{"compound": "gas-phase reaction SiH(NMe2)3 + HF → SiF(NMe2)3 + H2", "method": "PBE0-D3(BJ)", "ΔH_298K for the reaction [kJ/mol]": -143.8, "molar reaction entropy Δ_rS_m at 298 K and 1 bar [J/(mol K)]": -19}
{"compound": "the gas-phase reaction Cd(NMe2)2 → CdH(NMe2) + MeN=CH2", "method": "ωB97M(2)//PBE0-D3(BJ)", "remark": "not checked against measurements", "ΔH_298K for the reaction [kJ/mol]": 61.9}
{"compound": "L12 TiPt3", "space_group": "Pm-3m", "system": "r2SCAN-relaxed structure", "method": "r²SCAN with spin–orbit coupling", "average carrier speed at the Fermi level [×10⁵ m/s]": 4.10}
{"compound": "V_O–S complex near the a-Al2O3/a-InGaZnO4 interface", "system": "0.4 angstroms inside the Al2O3 (amorphous) from interface 2", "method": "HSE06", "remark": "one site in one model; not checked against measurements", "binding energy of S relative to a free S atom (positive if bound), charge state 0 before and after binding [eV]": 3.97}
{"compound": "dissociation of adsorbed CH3C(CH3)N into adsorbed CH3C(CH2)N and H on the Al/Ni-terminated NiAl(110) surface", "method": "harmonic transition-state theory on RPBE//rev-vdW-DF2", "log10(k_1/s⁻¹), forward step, T = 200 °C": 3.9, "log10(k_1/s⁻¹), forward step, T = 300 °C": 5.6, "log10(k_1/s⁻¹), forward step, T = 400 °C": 6.7, "common logarithm of the rate constant of the back reaction in s⁻¹ per site, at 300 °C and unit coverages": 9.6}
{"compound": "bare W(110)", "system": "reaction Hf(OtBu)4 → Hf(OtBu)3* + OtBu* (Hf(OtBu)4 = tetrakis(tert-butoxo)hafnium), 1.48 nm² cell", "method": "r²SCAN+rVV10", "remark": "this method missed its lab check on barriers; crowded by its periodic images", "activation energy from the adsorbed state [eV]": 0.48, "transition-state level, with the zero of energy at the separated reactants [eV]": -2.91}
{"compound": "free-standing (0001) film of 5 cation layers cut from layered hexagonal (P63/mmc) GaN", "system": "orientation given in the axes of a 3.3 × 3.3 × 4.7 Å cell, both faces clean", "method": "r²SCAN+rVV10", "remark": "not checked against measurements", "average bond distance in metal layer 1 counting inward from the surface (mean of top and bottom) [Å]": 1.933, "average bond distance in metal layer 2 counting inward from the surface (mean of top and bottom) [Å]": 1.942, "average bond distance in metal layer 3 counting inward from the surface (mean of top and bottom) [Å]": 1.940}
{"compound": "amorphous InGaZnO4", "system": "O atom (bonded to 1 In and 3 Zn at 1.94 to 2.13 Å), no defects, quench #7", "method": "r²SCAN with semicore states", "remark": "such values missed their lab check; a learned potential made the glass; the sign means little, as η is near 1", "¹⁷O quadrupolar coupling constant C_Q [MHz]": 1.25}
{"compound": "4H-silicon carbide", "system": "aluminum dopant on a carbon site (AlC), 4H polytype, C(h) site, q = -1, no phonon-carrier scattering, defect concentration 1×10²⁰ cm⁻³", "method": "HSE06 (partly with r²SCAN force constants) + T-matrix and Boltzmann transport", "remark": "the same calculation in r2SCAN missed its lab check on dopants that give free carriers; the defect's scattering is probably a little low; from a small supercell, whose images affect the defect strongly", "average phonon-defect scattering rate at 2 THz [ns⁻¹]": 0.33, "average phonon-defect scattering rate at 3 THz [ns⁻¹]": 1.9, "average phonon-defect scattering rate at 4 THz [ns⁻¹]": 8.6, "average phonon-defect scattering rate at 6 THz [ns⁻¹]": 310, "average phonon-defect scattering rate at 8 THz [ns⁻¹]": 180, "average phonon-defect scattering rate at 12 THz [ns⁻¹]": 130}
{"compound": "freestanding HfO2 membrane with (010) faces and 6 cation layers, derived from the monoclinic P21/c polymorph", "system": "with 2 adsorbed H2O per face in a 26 Å² surface unit cell", "method": "r²SCAN+rVV10", "remark": "not checked against measurements", "average bond distance in metal layer 1 counting inward from the surface (mean of top and bottom) [Å]": 2.125, "average bond distance in metal layer 2 counting inward from the surface (mean of top and bottom) [Å]": 2.128, "average bond distance in metal layer 3 counting inward from the surface (mean of top and bottom) [Å]": 2.126}
{"compound": "wurtzite-type GaN with calcium substituted on 16.7% and niobium on 8.33% of the cation sites", "system": "zero stress, one Ga36Ca8Nb4N48 special quasirandom structure (SQS)", "method": "LDA", "remark": "not checked against measurements", "k_t² [%]": 4.6}
{"compound": "tetragonal rutile tin dioxide", "system": "tin vacancy (VSn), q = -4", "method": "r²SCAN", "remark": "such values missed their lab check, which had only other elements", "initial-state contribution to the Sn 3d XPS binding-energy shift from the pristine crystal, averaged over 2 atoms 3.1 Å from the defect centre [eV]": -1.97, "initial-state ΔE_B(Sn 3d) w.r.t. perfect crystal (avg. of 4 atoms at r = 3.7 Å from defect center, lower-valued of 2 site types at this r) [eV]": -1.49, "mean Sn 3d BE shift vs. defect-free bulk in the initial-state approximation (4 atoms 3.7 Å from the defect centre, higher-valued of 2 groups at this distance) [eV]": -1.42}
{"compound": "the reaction NbBr* + H* → Nb* + HBr* on Si-terminated NbSi2(10-12)", "method": "harmonic transition-state theory on rev-vdW-DF2", "remark": "this method missed its lab check on barriers; the surface itself rearranges; only an estimate, as no saddle converged", "common logarithm of the rate constant of the back reaction in s⁻¹ per site, at 300 °C and unit coverages": 12.9}
{"compound": "Ir_Ni in NiSi(111) (Ni/Si-terminated, site depth 4.0 Å)", "system": "shortest axis b, longest axis c", "method": "rev-vdW-DF2", "remark": "this method missed its lab check on pure metals", "Ir-for-Ni substitutional energy E_subst (reference states: pure solid Ir, pure ferromagnetic solid Ni) [eV]": -0.26}
{"compound": "perovskite SrTiO3 with 1 La for Sr and 1 Sc for Ti in 8 formula units", "system": "one quasi-random cell, stress-free, space group R3, pseudocubic axes a ≤ b ≤ c, single domain at 0 K and fixed strain", "method": "PBEsol", "remark": "the same calculation in r2SCAN+rVV10 missed its lab check; a very soft mode makes the permittivity uncertain along one axis; the cell is polar, so this may be a frozen ferroelectric's response; omits the quantum motion that keeps real SrTiO3 non-polar", "smallest principal component of the static permittivity tensor": 87.3, "second-largest eigenvalue of the total (electronic + ionic) dielectric tensor": 115, "highest principal value of the static permittivity tensor": 115}
{"compound": "amorphous In-Ga-Zn-O (In:Ga:Zn = 1:2:1)", "system": "O atom (bonded to 3 Ga at 1.83 to 2.03 Å), no defects, quench #2", "method": "HSE06 on r²SCAN geometries", "remark": "such values missed their lab check; a learned potential made the glass", "¹⁷O quadrupolar coupling constant C_Q [MHz]": 5.45}
{"compound": "Mo(PF2)_ads → Mo_ads + PF2_ads on molybdenum (110)", "method": "RPBE//rev-vdW-DF2", "remark": "this method puts whole depositions too far uphill", "ΔE_r (each adsorbed species calculated separately) [eV]": -0.11}
{"compound": "the aqueous oxidation of the In-As bond of In(OH)2(H2O)-AsH2 (a cluster model of InAs) by Cl2", "system": "3 further explicit waters, etchant at 1 mol/L, multistep oxidation", "method": "LC-ωPBE-D3(BJ)/SMD//B3LYP-D4", "remark": "this method missed its lab check; includes the metal's uptake of water; the metal may hold too few waters", "G_rel of the reactant complex (RC) at 25 °C, with the infinitely separated reactants set to zero [kJ/mol]": -0.4, "Gibbs energy of the first transition state relative to the separated reactants (In-Cl forms, As-Cl forms and Cl-Cl breaks, 25 °C) [kJ/mol]": 36.0, "Gibbs energy of the intermediate relative to the separated reactants (with the bond whole and a new group other than water on the metal after the oxidant has split, 25 °C) [kJ/mol]": -268.2, "G_rel of the second TS (In–As bond rupture with 3 H transfers, 25 °C, isolated reactants = 0) [kJ/mol]": -253.6, "Gibbs free energy change from the separated reactants to the product complex at 25 °C [kJ/mol]": -327.8}
{"compound": "isolated Rh adatom at an Si-alloyed A-type step edge on Rh(111) (Si in alternate edge sites)", "method": "transition-state theory on r²SCAN+rVV10 with PBEsol's prefactor", "remark": "this method missed its lab check on barriers; the adatom is metastable, as it's lower once it enters or rearranges the surface; the slab's magnetism may be an artefact; the added element's arrangement is assumed", "k_terrace per path for hopping (T = 25 °C) [s⁻¹]": 2.1e+10, "k_terrace per path for hopping (T = 100 °C) [s⁻¹]": 5.3e+10}
{"compound": "the gas-phase reaction TiCl3(NHiPr) → TiCl3 + NHiPr", "method": "ωB97M-V//PBE0-D3(BJ)", "remark": "not checked against measurements; unsure, as CCSD(T) disagrees", "bond-breaking enthalpy at 298 K [kJ/mol]": 305.1, "ΔG_rxn at 298 K and 1 bar [kJ/mol]": 249, "ΔG_rxn at 500 K and 1 bar [kJ/mol]": 208, "ΔG_rxn at 700 K and 1 bar [kJ/mol]": 168}
{"compound": "carbon", "space_group": "Fd-3m", "system": "boron interstitial (B_i), BTE-RTA, T = 300 K, q = +1, n_def = 1e20 cm⁻³, carrier-phonon scattering not included", "method": "HSE06 (partly with r²SCAN force constants) + T-matrix and Boltzmann transport", "remark": "the same calculation in r2SCAN missed its lab check on dopants that give free carriers; from a small supercell, whose images affect the defect strongly", "vibrational frequency below which modes carry 50% of the phonon heat flux [THz]": 3.8, "MFP below which phonons contribute 50% of the lattice thermal conductivity [nm]": 2100}
{"compound": "SiH2 adsorbed on Si-terminated MnP-type RhSi(011) (axes b < a < c)", "method": "rev-vdW-DF2", "Bader charge on the adsorbate (net) [e]": 0.47, "work function shift on adsorption at 1 adsorbate per 1.58 nm² [eV]": -0.04, "maximum harmonic vibrational wavenumber of the adsorbate [cm-1]": 2101}
{"compound": "β-Si3N4(0001) with 6.0 NH2 and 6.0 NH per nm²", "system": "etch step (*N)2(*NH)SiF + MeOH(g) → (*N)2SiF(OCH3)···*NH2 (MeOH adding across the Si-N back bond (to *NH)), 1.50 nm² cell", "method": "r²SCAN+rVV10", "remark": "this method missed its lab check on barriers", "activation barrier relative to the adsorbed state [eV]": 1.88, "relative energy of the transition state, with the separated reactants as zero [eV]": 1.37, "activation barrier in the reverse direction [eV]": 0.80}
{"compound": "bare (0001)-oriented α-Al2O3 substrate", "system": "ordered monolayer of the amine C12H27N (R-NH2 → RNH2*, R = dodecyl), molecular coverage 2.56 nm⁻², 1 per periodic cell", "method": "rev-vdW-DF2", "remark": "this kind of calculation missed its lab check", "ML thickness (top atom of uncoated substrate to top atom of film, leaving out H) [Å]": 8.6}